monoclinic Al11RhMg17 (Cm) by DFT-r2SCAN → resistivity times mean free path along worst axis 24.0 ×10⁻¹⁶ Ω m²
trigonal ZnBiLiF6 (P-31c) by r2SCAN shifted to the HSE06 gap + SOC → refractive index at long wavelengths 1.66, electronic permittivity 2.75, refractive index at 589 nm 1.68, birefringence at long wavelengths 0.012, birefringence at 589 nm 0.013, Abbe number 35
triclinic Ti18Mn3BaO38 (P-1) by r2SCAN+U → mean electron effective mass 15.00 m_e
Rb2CdCr2O8·2H2O (P-1) by DFT-r2SCAN → bulk over shear modulus 2.62, longitudinal sound speed 3.78 km/s, transverse sound speed 1.90 km/s, mean sound speed 2.13 km/s, Debye temperature 265 K, minimum lattice thermal conductivity 0.73 W/(m K)
SrPdPtGa2 (P4/nmm) by DFT-r2SCAN → formation energy -0.9 eV/atom
tetragonal Al2ZnAg (P4mm) by DFT-r2SCAN → width of hyperbolic range 0.00 eV, mean interband ε2 from 800 to 2500 nm 41
trigonal TcAgTlCl6 (P-31c) by r2SCAN+rVV10 → net magnetic moment 0.0 μB/atom
Y2ZrN3 (P-3m1) by DFT-r2SCAN → shear modulus 147 GPa, Young's modulus 354 GPa, Poisson ratio 0.21, density 6.33 g/cm³, hydrostatic bulk modulus 200 GPa, universal anisotropy index 0.02
K3Co2Cl8 (P-1) by r2SCAN+U+rVV10 → nearest neighbours (Co–Cl) 2.21 Å, nearest neighbours (K–Cl) 3.02 Å
cubic Ba2LiIO6 (Fm-3m) by DFT-r2SCAN → electron density of states mass 0.62 m_e, effective density of conduction states at 300 K 1.2e+19 per cm³, distance to the next conduction band 2.70 eV, hole mass 2.6 m_e, hole density of states mass 8.2 m_e, effective density of valence states at 300 K 5.9e+20 per cm³
tetragonal Y5CS4 (I4/mmm) by DFT-r2SCAN → interband ε2 (0.5 eV) 65, interband ε2 (0.75 eV) 13, interband ε2 (1 eV) 4.6, interband ε2 (1.25 eV) 2.7, interband ε2 (1.5 eV) 2.2, interband ε2 (2 eV) 5.1
orthorhombic SnNiSe (Pca21) by DFT-HSE06 → calculated band gap 0.0 eV
tetragonal InCs4SbBr12 (P4/mmm) by r2SCAN+rVV10 → formation energy -1.4 eV/atom
orthorhombic Al12NiMn (Amm2) by DFT-r2SCAN → resistivity times mean free path along worst axis 27.4 ×10⁻¹⁶ Ω m²
orthorhombic GaIn2La8 (Immm) by DFT-r2SCAN → volume 33 Å³/atom
Zn3Sb2 (P-421m) by DFT-r2SCAN → volume 23 Å³/atom
monoclinic Sc3Te2Se2 (C2/m) by r2SCAN+rVV10 → elastic constant (C44) 28.6 GPa, elastic constant (C55) 43.7 GPa, elastic constant (C66) 37.8 GPa, elastic constant (C15) -7.6 GPa, elastic constant (C25) -7.9 GPa, elastic constant (C35) 18.4 GPa
rhombohedral Co9Nb2Ta (R-3m) by DFT-r2SCAN → log moment slope with log volume 1.50, hydrostatic bulk modulus 242 GPa
TiCr2Mn (F-43m) by DFT-r2SCAN → colour CIELAB (L*) 77, colour CIELAB (a*) 4, colour CIELAB (b*) 4, colour CIELAB (C*) 5
monoclinic Sn2ZrBr8 (C2/m) by r2SCAN+rVV10 → formation energy -1.1 eV/atom
C12H8N4O9 (P-1) by r2SCAN+rVV10 shifted to the HSE06 gap → onset of direct absorption at 1 per μm 3.28 eV, calculated onset above band gap 0.01 eV, onset of direct absorption at 10 per μm 3.37 eV, direct absorption at 589 nm 0.00 per μm, efficiency of an ideal solar cell 0.5 μm thick by direct absorption 2.4 %
monoclinic VTiInBr6 (C2) by r2SCAN+U+rVV10 → effective density of valence states at 300 K 4.5e+19 per cm³, distance to the next valence band of its spin 0.17 eV, distance to the valence top of the other spin 0.31 eV
BiGa2AlS6 (C2/c) by DFT-r2SCAN → volume 23 Å³/atom
orthorhombic InScMgTe3 (Cmcm) by r2SCAN+rVV10 → bulk over shear modulus 2.61, longitudinal sound speed 2.89 km/s, transverse sound speed 1.45 km/s, mean sound speed 1.63 km/s, Debye temperature 156 K, minimum lattice thermal conductivity 0.33 W/(m K)